| Formula | Space group | Theory | Bulk modulus [GPa] |
|---|---|---|---|
| P₃Sc₄Te | P6₃/mmc | PET-OMat-S (machine-learned potential) | 86 |